orthorhombic Rh4Y2MgP3 [No. 21], Sb at the P position (SbP) (8-fold site), 1 of 9 replaced by HSE06 (remark: doubtful: it includes the strain energy of another functional's geometry) => substitution energy 0.3 eV
triclinic Cd3Pb4SeTe6 [No. 2], Ga at the Cd position (GaCd) (site 2 of 2), 1 of 6 replaced by HSE06 (remark: doubtful: it includes the strain energy of another functional's geometry) => substitution energy 0.7 eV
tetragonal Pd5Fe4 [No. 139], Co at the Fe position (CoFe), 1 of 12 replaced by MACE-MPA-0 (machine-learned potential) (remark: doubtful: the result may have an error that comes from the set-up or the analysis) => substitution energy 0.1 eV
indium monotelluride-II, S at the Te position (STe), 1 of 16 replaced by SOGGA (remark: doubtful) => substitution energy 0.0 eV